Relaxed structures from a DFT study of N on Te's site next to a vacancy of Te in ZnTe (F-43m)

They can include metastable forms and reference structures, such as a clean host or a free molecule. Learned potentials proposed many of the starting structures, and made any amorphous part.

A periodic cell (NTe126Zn128, charge +1), relaxed in HSE06:
255
Lattice="-12.2924 12.2924 12.2924 12.2924 -12.2924 12.2924 12.2924 12.2924 -12.2924" pbc="T T T"
Zn 12.567 11.819 -11.819
Te 10.854 13.71 -10.765
N 13.711 10.702 -10.638
Zn 12.522 9.591 -9.449
Zn 9.232 12.302 -9.207
Te 13.787 7.783 -7.759
Te 7.687 7.693 -7.687
Te 10.8 10.758 -7.728
Te 7.68 13.829 -7.679
Zn 6.15 6.161 -6.151
Zn 12.299 6.206 -6.196
Zn 9.255 9.224 -6.182
Zn 15.354 9.201 -6.157
Zn 12.279 12.302 -6.16
Zn 18.433 6.147 -6.134
Zn 6.147 12.293 -6.142
Zn 9.222 15.361 -6.149
Te 7.685 4.614 -4.612
Te 13.824 4.645 -4.639
Te 19.976 4.605 -4.603
Te 4.607 7.68 -4.607
Te 10.76 7.693 -4.614
Te 16.896 7.686 -4.609
Te 7.7 10.753 -4.628
Te 13.819 10.755 -4.616
Te 4.606 13.836 -4.601
Te 10.751 13.829 -4.608
Zn 6.131 3.132 -3.059
Zn 12.309 3.098 -3.089
Zn 18.447 3.065 -3.063
Zn 15.366 6.148 -3.072
Zn 9.224 6.162 -3.077
Zn 6.157 9.223 -3.084
Zn 12.293 9.23 -3.072
Zn 3.071 12.295 -3.064
Zn 9.214 12.293 -3.074
Zn 6.143 15.366 -3.071
Zn 3.055 18.485 -2.959
Te 19.981 1.523 -1.52
Te 13.832 1.55 -1.546
Te 4.596 4.619 -1.524
Te 10.765 4.623 -1.543
Te 16.905 4.606 -1.537
Te 1.531 7.679 -1.533
Te 7.679 7.68 -1.535
Te 13.828 7.686 -1.535
Te 4.615 10.755 -1.543
Te 10.747 10.757 -1.533
Te 7.674 13.836 -1.533
Te 4.59 16.9 -1.517
Te 1.491 1.402 -1.376
Te 1.559 20.121 -1.413
Zn 12.321 0.02 0.015
Zn 3.092 3.047 -0.02
Zn 21.578 2.988 0.018
Zn 9.251 3.109 0.013
Zn 15.371 3.076 0.003
Zn 0.015 6.127 0.012
Zn 18.466 6.117 -0.001
Zn 6.151 6.151 0.014
Zn 12.297 6.157 0.005
Zn 3.079 9.218 -0.006
Zn 9.214 9.221 0.003
Zn 6.137 12.295 0.002
Zn 12.274 12.303 -0.002
Zn 3.042 15.362 0.03
Zn 9.184 15.393 0.005
Zn 6.032 18.485 0.018
Zn 6.475 0.372 0.38
Zn 2.355 21.586 0.718
Te 13.835 -1.537 1.547
Te 19.981 -1.537 1.546
Te 10.758 1.538 1.545
Te 16.899 1.533 1.538
Te 1.538 4.57 1.534
Te 7.642 4.565 1.549
Te 13.826 4.61 1.538
Te 20.013 4.565 1.528
Te -1.532 7.673 1.533
Te 4.605 7.679 1.542
Te 10.736 7.668 1.541
Te 16.913 7.666 1.527
Te 1.543 10.759 1.529
Te 7.672 10.756 1.536
Te 13.818 10.756 1.53
Te -1.534 13.839 1.532
Te 4.606 13.834 1.543
Te 10.732 13.848 1.534
Te 1.531 16.934 1.542
Te 7.697 -1.576 1.577
Te 4.449 1.402 1.582
Te -1.461 20.076 1.578
Zn 2.599 -0.474 2.798
Zn 6.065 -3.07 3.139
Zn 12.302 -3.075 3.088
Zn 18.437 -3.062 3.072
Zn 9.248 -0.003 3.109
Zn 15.366 0.011 3.09
Zn -0.009 3.019 3.081
Zn 6.067 3.006 3.071
Zn 12.296 3.082 3.089
Zn 18.447 3.063 3.066
Zn -3.062 6.123 3.063
Zn 3.061 6.127 3.058
Zn 9.196 6.125 3.08
Zn 15.366 6.149 3.066
Zn 0.017 9.208 3.056
Zn 6.142 9.218 3.079
Zn 12.277 9.217 3.063
Zn 3.077 12.29 3.081
Zn 9.2 12.303 3.066
Zn 0.003 15.379 3.069
Zn 6.133 15.381 3.079
Zn -3.024 18.498 3.066
Zn 3.052 18.485 3.1
Te 4.476 -1.512 4.533
Te 1.545 1.418 4.511
Te 7.663 -4.598 4.61
Te 13.824 -4.625 4.629
Te 10.769 -1.542 4.632
Te 16.897 -1.535 4.618
Te 7.661 1.52 4.601
Te 13.831 1.555 4.633
Te -1.53 4.591 4.602
Te 4.589 4.585 4.6
Te 10.751 4.612 4.623
Te 16.894 4.601 4.601
Te -4.606 7.674 4.604
Te 1.54 7.674 4.604
Te 7.675 7.676 4.616
Te 13.821 7.683 4.607
Te 10.733 10.75 4.596
Te -1.515 10.763 4.588
Te 4.621 10.76 4.622
Te -4.603 13.839 4.601
Te 1.54 13.839 4.606
Te 7.677 13.84 4.614
Te -1.532 16.918 4.604
Te 4.599 16.928 4.603
Zn 6.072 -0.013 6.095
Zn 3.054 2.988 6.079
Zn 9.204 3.068 6.145
Zn 0.01 6.123 6.134
Zn 6.135 6.128 6.139
Zn 18.438 6.116 6.117
Zn -3.023 9.204 6.096
Zn 3.08 9.211 6.138
Zn 0.015 12.295 6.14
Zn 12.256 12.289 6.117
Zn -3.066 15.381 6.138
Zn 3.073 15.381 6.145
Zn 12.285 -6.167 6.169
Zn 9.206 -3.073 6.158
Zn 15.362 -3.072 6.151
Zn 12.299 0.011 6.165
Zn 15.36 3.101 6.181
Zn 12.285 6.156 6.164
Zn 9.207 9.22 6.159
Zn 6.164 12.293 6.169
Zn 9.22 15.36 6.161
Te 1.545 4.565 7.644
Te -4.564 10.8 7.637
Te 10.749 -4.617 7.69
Te 7.644 -1.528 7.652
Te 13.829 -1.536 7.692
Te 4.593 1.523 7.676
Te 10.751 1.548 7.687
Te -4.614 4.615 7.687
Te 7.676 4.605 7.682
Te 13.835 4.665 7.734
Te -1.531 7.674 7.678
Te 4.611 7.674 7.677
Te 10.755 7.695 7.702
Te 16.856 7.668 7.664
Te 13.787 10.716 7.668
Te 1.545 10.756 7.676
Te 7.712 10.764 7.721
Te -1.528 13.839 7.676
Te 4.611 13.837 7.682
Te 10.763 13.812 7.704
Te -7.655 13.85 7.659
Zn -5.765 8.86 8.837
Zn 9.226 -6.164 9.23
Zn 15.351 -6.142 9.214
Zn 6.145 -3.077 9.218
Zn 12.286 -3.074 9.223
Zn 3.06 -0.016 9.217
Zn 9.196 0.001 9.201
Zn 0.007 3.062 9.21
Zn 6.136 3.065 9.21
Zn 12.286 3.089 9.232
Zn -3.044 6.116 9.219
Zn 3.073 6.117 9.192
Zn 9.206 6.147 9.224
Zn 0.028 9.203 9.203
Zn 6.147 9.216 9.22
Zn -3.005 12.287 9.235
Zn 3.079 12.296 9.217
Zn 12.294 -9.286 9.298
Zn 12.226 9.222 9.3
Zn 9.27 12.279 9.293
Te 10.742 -1.532 10.744
Te 1.546 7.666 10.744
Te -4.586 13.85 10.727
Te 10.765 -7.708 10.776
Te 7.687 -4.618 10.754
Te 4.612 -1.537 10.757
Te 1.534 1.533 10.759
Te 7.683 1.545 10.754
Te 13.822 1.542 10.759
Te -1.528 4.601 10.763
Te 4.61 4.606 10.752
Te 10.762 4.636 10.766
Te -4.591 7.668 10.801
Te 7.681 7.686 10.761
Te -1.496 10.756 10.757
Te 4.608 10.755 10.753
Te 10.832 10.78 10.889
Zn 3.078 -3.075 12.291
Zn 9.226 -3.081 12.285
Zn 6.148 0.004 12.286
Zn 12.284 -0.003 12.287
Zn 3.07 3.076 12.286
Zn 9.22 3.088 12.291
Zn 0.007 6.148 12.291
Zn 6.145 6.148 12.292
Zn 12.265 6.193 12.313
Zn -3.019 9.248 12.294
Zn 3.074 9.217 12.287
Zn 9.23 9.201 12.304
Zn 6.148 12.276 12.305
Te 7.689 -1.536 13.82
Te 4.619 1.55 13.825
Te 1.534 4.61 13.831
Te 7.711 4.645 13.833
Te -4.662 4.665 13.822
Te -1.534 7.683 13.836
Te 4.607 7.686 13.829
Te -7.807 7.828 13.806
Zn 6.162 -3.09 15.337
Zn 3.057 0.02 15.336
Zn 6.162 3.098 15.349
Zn 9.225 0.003 15.35
Zn -0.016 3.082 15.361
Zn -3.092 6.156 15.372
Zn 3.067 6.157 15.361
Te 4.608 -1.536 16.861
Te 1.527 1.538 16.9
Te -1.55 4.612 16.906
Te 4.616 4.623 16.893
Zn 3.071 -3.044 18.384
Zn 6.13 -0.005 18.37
Zn 3.06 3.109 18.407
Te 1.524 4.565 20.015
Zn 2.692 0.372 21.183

A periodic cell (NTe126Zn128, charge +1), relaxed in DD-r2SCAN (12.7% exact exchange):
255
Lattice="-12.2225 12.2225 12.2225 12.2225 -12.2225 12.2225 12.2225 12.2225 -12.2225" pbc="T T T"
Zn 12.493 11.755 -11.752
Te 10.79 13.634 -10.702
N 13.632 10.644 -10.577
Zn 12.452 9.534 -9.397
Zn 9.179 12.231 -9.154
Te 13.71 7.739 -7.714
Te 10.739 10.696 -7.684
Te 7.643 7.648 -7.643
Te 7.636 13.75 -7.634
Zn 12.23 6.171 -6.161
Zn 6.115 6.125 -6.116
Zn 18.329 6.112 -6.099
Zn 15.267 9.149 -6.121
Zn 9.202 9.172 -6.147
Zn 6.111 12.223 -6.106
Zn 12.209 12.231 -6.124
Zn 9.169 15.273 -6.114
Te 7.641 4.588 -4.586
Te 13.746 4.619 -4.613
Te 19.862 4.578 -4.577
Te 4.581 7.635 -4.58
Te 10.698 7.648 -4.588
Te 16.8 7.642 -4.582
Te 7.657 10.691 -4.601
Te 13.74 10.693 -4.588
Te 10.689 13.75 -4.581
Te 4.579 13.757 -4.575
Zn 12.239 3.081 -3.072
Zn 9.171 6.125 -3.06
Zn 15.279 6.113 -3.054
Zn 6.122 9.17 -3.067
Zn 12.223 9.176 -3.054
Zn 9.161 12.223 -3.056
Zn 6.108 15.279 -3.053
Zn 18.342 3.047 -3.046
Zn 6.097 3.113 -3.042
Zn 3.054 12.225 -3.047
Zn 3.036 18.38 -2.943
Te 13.754 1.541 -1.538
Te 19.867 1.514 -1.512
Te 4.57 4.59 -1.515
Te 10.702 4.594 -1.534
Te 16.809 4.58 -1.528
Te 1.522 7.635 -1.524
Te 7.635 7.635 -1.526
Te 13.749 7.642 -1.526
Te 4.589 10.693 -1.534
Te 10.685 10.695 -1.523
Te 7.63 13.757 -1.524
Te 4.564 16.805 -1.509
Te 1.487 1.388 -1.368
Te 1.554 20.011 -1.408
Zn 12.251 0.019 0.015
Zn 3.073 3.029 -0.018
Zn 21.455 2.97 0.019
Zn 9.196 3.088 0.012
Zn 15.284 3.058 0.002
Zn 0.014 6.091 0.011
Zn 6.115 6.114 0.014
Zn 12.226 6.12 0.005
Zn 18.361 6.081 -0.001
Zn 3.061 9.165 -0.006
Zn 9.16 9.167 0.003
Zn 6.102 12.225 0.001
Zn 12.204 12.233 -0.001
Zn 3.026 15.275 0.029
Zn 9.132 15.306 0.005
Zn 5.999 18.38 0.019
Zn 6.44 0.366 0.377
Zn 2.342 21.466 0.713
Te 13.756 -1.529 1.539
Te 19.866 -1.529 1.537
Te 10.697 1.528 1.536
Te 16.802 1.524 1.53
Te 1.529 4.544 1.526
Te 7.597 4.537 1.539
Te 19.899 4.539 1.52
Te 13.747 4.583 1.529
Te -1.523 7.629 1.524
Te 4.579 7.635 1.533
Te 10.674 7.622 1.532
Te 16.818 7.622 1.518
Te 1.535 10.697 1.52
Te 7.629 10.694 1.527
Te 13.739 10.694 1.521
Te -1.524 13.761 1.523
Te 4.58 13.755 1.534
Te 10.671 13.769 1.525
Te 1.523 16.839 1.532
Te 7.654 -1.569 1.567
Te 4.423 1.388 1.568
Te -1.453 19.961 1.567
Zn 2.585 -0.468 2.785
Zn 18.342 3.045 3.049
Zn -3.045 6.088 3.046
Zn 3.044 6.091 3.041
Zn 15.279 6.112 3.048
Zn 0.017 9.156 3.038
Zn 12.206 9.164 3.045
Zn 9.148 12.233 3.049
Zn -3.006 18.393 3.048
Zn 6.033 -3.053 3.122
Zn 12.233 -3.059 3.071
Zn 18.332 -3.046 3.055
Zn 9.195 -0.004 3.091
Zn 15.279 0.01 3.073
Zn -0.01 3.003 3.065
Zn 6.031 2.983 3.05
Zn 12.226 3.063 3.07
Zn 9.142 6.088 3.061
Zn 6.107 9.165 3.061
Zn 3.06 12.22 3.063
Zn 0.004 15.293 3.051
Zn 6.099 15.294 3.062
Zn 3.037 18.383 3.079
Te 4.452 -1.505 4.508
Te 1.534 1.411 4.487
Te 7.62 -4.573 4.584
Te 13.746 -4.6 4.604
Te 10.708 -1.534 4.606
Te 16.801 -1.527 4.593
Te 7.617 1.51 4.575
Te 13.753 1.546 4.607
Te -1.522 4.565 4.577
Te 4.564 4.556 4.572
Te 10.689 4.584 4.595
Te 16.799 4.576 4.575
Te -4.58 7.63 4.578
Te 1.531 7.629 4.578
Te 7.631 7.631 4.589
Te 13.742 7.638 4.579
Te -1.507 10.702 4.562
Te 4.595 10.699 4.596
Te 10.672 10.688 4.57
Te 1.532 13.761 4.579
Te 7.634 13.761 4.588
Te -1.523 16.822 4.578
Te 4.573 16.834 4.575
Zn 3.036 2.97 6.045
Zn 12.216 -6.135 6.136
Zn 9.155 -3.056 6.123
Zn 15.275 -3.055 6.117
Zn 6.037 -0.015 6.061
Zn 12.229 0.01 6.13
Zn 9.151 3.049 6.109
Zn 15.273 3.083 6.146
Zn 0.009 6.088 6.1
Zn 6.1 6.091 6.103
Zn 12.214 6.12 6.128
Zn 18.333 6.083 6.084
Zn -3.007 9.152 6.062
Zn 3.062 9.158 6.103
Zn 9.154 9.166 6.122
Zn 0.015 12.225 6.104
Zn 6.129 12.223 6.134
Zn 12.187 12.219 6.082
Zn -3.047 15.293 6.102
Zn 3.057 15.294 6.108
Zn 9.168 15.272 6.126
Te 10.689 -4.592 7.647
Te 7.601 -1.52 7.609
Te 13.75 -1.528 7.649
Te 4.567 1.514 7.633
Te 10.69 1.539 7.644
Te 1.535 4.539 7.601
Te -4.588 4.589 7.643
Te 7.632 4.578 7.638
Te -1.523 7.63 7.635
Te 4.584 7.629 7.633
Te 16.76 7.627 7.622
Te -4.54 10.739 7.595
Te 1.536 10.695 7.631
Te 13.711 10.653 7.624
Te -7.61 13.768 7.617
Te -1.518 13.761 7.631
Te 4.585 13.759 7.638
Te 13.756 4.639 7.69
Te 10.693 7.65 7.657
Te 7.668 10.702 7.677
Te 10.702 13.732 7.66
Zn -5.731 8.809 8.787
Zn 9.144 0.001 9.149
Zn 3.056 6.081 9.139
Zn 12.227 -9.239 9.246
Zn 9.175 -6.131 9.178
Zn 15.264 -6.108 9.162
Zn 6.111 -3.06 9.166
Zn 12.217 -3.057 9.171
Zn 3.043 -0.016 9.165
Zn 0.006 3.045 9.158
Zn 6.101 3.047 9.158
Zn 12.216 3.071 9.179
Zn -3.029 6.083 9.167
Zn 9.154 6.112 9.171
Zn 0.028 9.15 9.15
Zn 6.111 9.162 9.166
Zn 12.156 9.169 9.244
Zn -2.987 12.217 9.181
Zn 3.062 12.226 9.164
Zn 9.216 12.208 9.24
Te 10.705 -7.667 10.714
Te 7.645 -4.593 10.693
Te 4.586 -1.529 10.697
Te 10.682 -1.524 10.683
Te 1.525 1.524 10.698
Te 7.64 1.537 10.693
Te 13.744 1.533 10.697
Te -1.52 4.576 10.701
Te 4.583 4.58 10.691
Te 10.702 4.612 10.704
Te -4.567 7.627 10.74
Te 1.537 7.622 10.683
Te 7.637 7.642 10.7
Te -1.487 10.694 10.696
Te 4.581 10.694 10.691
Te -4.562 13.768 10.665
Te 10.769 10.718 10.826
Zn 3.061 -3.058 12.221
Zn 9.174 -3.064 12.215
Zn 6.114 0.004 12.216
Zn 12.215 -0.003 12.217
Zn 3.053 3.058 12.216
Zn 9.169 3.072 12.221
Zn 0.007 6.112 12.221
Zn 6.109 6.113 12.222
Zn 12.199 6.16 12.241
Zn 9.176 9.149 12.233
Zn -3 9.194 12.224
Zn 3.057 9.164 12.217
Zn 6.112 12.206 12.235
Te 7.646 -1.528 13.742
Te 4.593 1.541 13.746
Te -4.634 4.639 13.744
Te -7.76 7.788 13.723
Te 1.526 4.583 13.753
Te 7.668 4.619 13.754
Te -1.524 7.638 13.758
Te 4.581 7.642 13.751
Zn 6.127 -3.072 15.25
Zn 3.04 0.019 15.249
Zn 9.174 0.003 15.262
Zn -0.015 3.063 15.274
Zn 6.127 3.081 15.261
Zn -3.073 6.12 15.286
Zn 3.05 6.12 15.274
Te 4.582 -1.528 16.765
Te 1.519 1.528 16.803
Te 7.647 1.538 16.796
Te -1.54 4.584 16.811
Te 4.589 4.594 16.798
Zn 3.053 -3.029 18.277
Zn 6.097 -0.005 18.264
Zn 3.043 3.088 18.304
Te 1.516 4.537 19.903
Zn 2.678 0.366 21.061

A periodic cell (NTe126Zn128, charge +1), relaxed in r2SCAN:
255
Lattice="-12.2279 12.2279 12.2279 12.2279 -12.2279 12.2279 12.2279 12.2279 -12.2279" pbc="T T T"
Zn 12.497 11.763 -11.76
Te 10.795 13.641 -10.707
N 13.638 10.653 -10.582
Zn 12.459 9.535 -9.402
Zn 9.183 12.236 -9.158
Te 13.716 7.742 -7.718
Te 10.745 10.699 -7.688
Te 7.646 7.651 -7.647
Te 7.64 13.756 -7.638
Zn 12.235 6.173 -6.164
Zn 6.117 6.128 -6.119
Zn 18.336 6.114 -6.102
Zn 9.206 9.175 -6.15
Zn 15.274 9.152 -6.124
Zn 6.114 12.228 -6.109
Zn 12.214 12.236 -6.127
Zn 9.173 15.28 -6.117
Te 7.645 4.59 -4.589
Te 13.752 4.621 -4.615
Te 19.871 4.581 -4.579
Te 4.583 7.638 -4.582
Te 16.808 7.646 -4.584
Te 10.703 7.651 -4.59
Te 7.66 10.696 -4.604
Te 13.747 10.698 -4.591
Te 4.581 13.763 -4.578
Te 10.695 13.756 -4.584
Zn 12.244 3.082 -3.073
Zn 9.175 6.128 -3.061
Zn 15.285 6.115 -3.056
Zn 6.125 9.174 -3.069
Zn 12.229 9.18 -3.056
Zn 9.166 12.228 -3.058
Zn 6.111 15.285 -3.055
Zn 18.349 3.048 -3.047
Zn 6.1 3.114 -3.043
Zn 3.055 12.23 -3.049
Zn 3.038 18.387 -2.945
Te 13.76 1.542 -1.538
Te 19.875 1.514 -1.513
Te 4.572 4.593 -1.515
Te 10.707 4.596 -1.535
Te 16.816 4.582 -1.529
Te 1.523 7.639 -1.525
Te 7.639 7.639 -1.527
Te 13.755 7.645 -1.526
Te 4.591 10.698 -1.535
Te 10.69 10.7 -1.524
Te 7.634 13.763 -1.525
Te 4.566 16.811 -1.51
Te 1.487 1.389 -1.367
Te 1.555 20.019 -1.409
Zn 12.257 0.019 0.015
Zn 3.075 3.031 -0.018
Zn 21.464 2.972 0.018
Zn 9.199 3.087 0.012
Zn 15.291 3.059 0.003
Zn 0.014 6.094 0.011
Zn 6.118 6.117 0.014
Zn 12.231 6.123 0.005
Zn 18.369 6.084 -0.001
Zn 3.063 9.169 -0.006
Zn 9.165 9.171 0.003
Zn 6.105 12.23 0.001
Zn 12.209 12.238 -0.001
Zn 3.027 15.282 0.029
Zn 9.136 15.313 0.004
Zn 6.001 18.387 0.018
Zn 6.441 0.365 0.376
Zn 2.342 21.478 0.714
Te 13.763 -1.53 1.539
Te 19.875 -1.53 1.538
Te 10.702 1.529 1.537
Te 16.81 1.524 1.531
Te 1.529 4.547 1.527
Te 7.601 4.539 1.54
Te 19.908 4.541 1.52
Te 13.754 4.585 1.53
Te -1.524 7.633 1.525
Te 4.581 7.639 1.533
Te 10.678 7.626 1.533
Te 16.825 7.625 1.518
Te 1.536 10.702 1.521
Te 7.632 10.699 1.528
Te 13.745 10.698 1.522
Te -1.525 13.766 1.524
Te 4.582 13.761 1.534
Te 10.675 13.775 1.526
Te 1.524 16.846 1.533
Te 4.423 1.388 1.569
Te -1.454 19.97 1.568
Zn 2.588 -0.465 2.787
Zn -3.046 6.091 3.047
Zn 3.046 6.094 3.042
Zn 15.286 6.115 3.049
Zn 0.016 9.159 3.04
Zn 12.212 9.168 3.046
Zn -3.008 18.401 3.049
Zn 6.036 -3.055 3.123
Zn 12.238 -3.06 3.073
Zn 18.34 -3.048 3.056
Zn 9.198 -0.004 3.091
Zn 15.286 0.01 3.075
Zn -0.01 3.005 3.066
Zn 6.035 2.983 3.05
Zn 18.35 3.047 3.051
Zn 12.231 3.065 3.072
Zn 9.146 6.091 3.063
Zn 6.11 9.169 3.062
Zn 3.062 12.225 3.064
Zn 9.152 12.238 3.05
Zn 0.004 15.299 3.052
Zn 6.101 15.3 3.063
Zn 3.038 18.392 3.079
Te 4.454 -1.505 4.511
Te 1.535 1.413 4.489
Te 7.624 -4.575 4.587
Te 13.752 -4.602 4.606
Te 10.712 -1.535 4.608
Te 16.809 -1.528 4.595
Te 7.621 1.511 4.578
Te 13.759 1.547 4.609
Te -1.522 4.568 4.579
Te 4.567 4.558 4.574
Te 10.694 4.586 4.597
Te 16.807 4.578 4.577
Te -4.582 7.634 4.58
Te 1.532 7.633 4.58
Te 7.634 7.634 4.591
Te 13.747 7.641 4.581
Te -1.508 10.706 4.564
Te 4.597 10.703 4.598
Te 10.677 10.693 4.572
Te 1.533 13.766 4.581
Te 7.637 13.767 4.589
Te -1.523 16.829 4.58
Te 4.575 16.842 4.577
Zn 3.038 2.972 6.048
Zn 12.222 -6.137 6.138
Zn 9.159 -3.057 6.126
Zn 15.281 -3.057 6.12
Zn 6.041 -0.014 6.065
Zn 12.234 0.01 6.132
Zn 9.156 3.051 6.112
Zn 15.28 3.085 6.148
Zn 0.009 6.091 6.103
Zn 6.103 6.094 6.105
Zn 12.219 6.123 6.13
Zn 18.342 6.087 6.088
Zn -3.01 9.156 6.066
Zn 3.064 9.162 6.106
Zn 9.159 9.171 6.125
Zn 0.015 12.23 6.107
Zn 6.131 12.228 6.136
Zn 12.193 12.224 6.086
Zn -3.049 15.3 6.105
Zn 3.058 15.301 6.111
Zn 9.172 15.279 6.128
Te 7.604 -1.521 7.613
Te 4.569 1.515 7.637
Te 10.695 1.539 7.647
Te 1.536 4.541 7.604
Te -4.59 4.59 7.646
Te 7.636 4.581 7.641
Te -1.523 7.634 7.638
Te 4.586 7.633 7.636
Te 16.766 7.631 7.625
Te -4.541 10.745 7.598
Te 1.537 10.699 7.635
Te 13.716 10.657 7.628
Te -7.613 13.774 7.621
Te -1.519 13.767 7.634
Te 4.587 13.765 7.641
Te 10.694 -4.594 7.65
Te 13.756 -1.529 7.652
Te 13.762 4.64 7.693
Te 10.697 7.653 7.66
Te 7.671 10.707 7.68
Te 10.706 13.738 7.663
Zn -5.735 8.815 8.792
Zn 3.057 6.084 9.143
Zn 12.234 -9.245 9.249
Zn 9.179 -6.134 9.182
Zn 15.27 -6.111 9.166
Zn 6.114 -3.062 9.17
Zn 12.222 -3.058 9.175
Zn 3.044 -0.016 9.17
Zn 9.148 0.001 9.153
Zn 0.006 3.047 9.162
Zn 6.104 3.048 9.163
Zn 12.221 3.073 9.183
Zn -3.032 6.087 9.171
Zn 9.158 6.114 9.176
Zn 0.028 9.154 9.154
Zn 6.114 9.166 9.17
Zn 12.161 9.173 9.249
Zn -2.988 12.223 9.185
Zn 3.063 12.232 9.168
Zn 9.22 12.214 9.243
Te 10.711 -7.67 10.718
Te 7.648 -4.595 10.698
Te 4.588 -1.53 10.701
Te 10.686 -1.525 10.688
Te 1.526 1.524 10.702
Te 7.644 1.537 10.698
Te 13.75 1.533 10.702
Te -1.521 4.578 10.705
Te 4.585 4.582 10.696
Te 10.707 4.614 10.71
Te -4.569 7.63 10.746
Te 1.538 7.625 10.687
Te 7.64 7.646 10.705
Te -1.487 10.699 10.701
Te 4.583 10.698 10.696
Te -4.564 13.774 10.669
Te 10.773 10.723 10.83
Zn 3.062 -3.06 12.226
Zn 9.178 -3.066 12.221
Zn 6.116 0.004 12.221
Zn 12.22 -0.003 12.223
Zn 3.054 3.059 12.222
Zn 9.174 3.073 12.226
Zn 0.007 6.115 12.226
Zn 6.112 6.115 12.227
Zn 12.206 6.164 12.246
Zn -3.001 9.198 12.23
Zn 3.058 9.168 12.222
Zn 9.18 9.152 12.239
Zn 6.115 12.212 12.24
Te 7.65 -1.529 13.747
Te -7.763 7.791 13.729
Te 4.595 1.542 13.752
Te -4.636 4.64 13.751
Te 1.526 4.585 13.759
Te 7.671 4.621 13.76
Te -1.524 7.641 13.765
Te 4.583 7.645 13.757
Te -4.571 10.657 13.796
Zn 6.13 -3.074 15.257
Zn 3.041 0.019 15.255
Zn 9.178 0.002 15.27
Zn -0.015 3.065 15.281
Zn 6.129 3.082 15.268
Zn -3.074 6.123 15.293
Zn 3.051 6.123 15.281
Te 4.584 -1.529 16.771
Te 1.52 1.529 16.81
Te 7.65 1.539 16.803
Te -1.541 4.586 16.818
Te 4.591 4.596 16.806
Zn 3.055 -3.03 18.285
Zn 6.099 -0.005 18.272
Zn 3.044 3.087 18.313
Te 1.517 4.539 19.911
Zn 2.68 0.365 21.072
